amorphous SiOₓ with x = 1.5 (modelled as Si44O66), one triplet O2 molecule, at one cell's bottleneck, in a ring of 6 Si and 6 O atoms, centred 1.99 Å from the nearest atom of the undisturbed glass, closest contact O to O 2.37 Å | r²SCAN on r²SCAN+rVV10 geometries (remark: not checked against measurements; the glass is a bond-switching model; the search can miss sites where the gas takes an electron or reacts) | permeation barrier (highest point on the lowest-barrier path through the glass, relative to the free gas): 1.33 eV | energy barrier for diffusion along the easiest path through the glass (highest point minus lowest-energy site): 1.41 eV
amorphous GeS2, one HCl molecule, at one cell's bottleneck, in a ring of 12 Ge and 12 S atoms, centred 2.68 Å from the nearest atom of the undisturbed glass, closest contact H to S 2.26 Å | rev-vdW-DF2 on r²SCAN+rVV10 geometries (remark: not checked against measurements; a learned potential made the glass; for the intact gas, which may also react with the glass; the top is approximate, as no saddle converged) | permeation barrier (highest point on the lowest-barrier path through the glass, relative to the free gas): 0.06 eV | energy barrier for diffusion along the easiest path through the glass (highest point minus lowest-energy site): 0.51 eV